Calculated properties

| compound | space group | theory | result |
|---|---|---|---|
| MnCr2SbO8 | Cmmm | r2SCAN+U | product of resistivity and electron mean free path along the least favourable axis 182 ×10⁻¹⁶ Ω m²; spin polarization P of the electric current 100 % |
| Ni2Sb3 | R-3c, no. 167 | r2SCAN meta-GGA | product of resistivity and electron mean free path along the least favourable axis 18.0 ×10⁻¹⁶ Ω m² |
| Zr3Pd4In2 | P-3m1, no. 164 | r2SCAN meta-GGA | product of resistivity and electron mean free path along the least favourable axis 30.5 ×10⁻¹⁶ Ω m² |
| TiPtZn | P-62m | r2SCAN meta-GGA | product of resistivity and electron mean free path along the least favourable axis 27.8 ×10⁻¹⁶ Ω m²; spin polarization P of the electric current 14 % |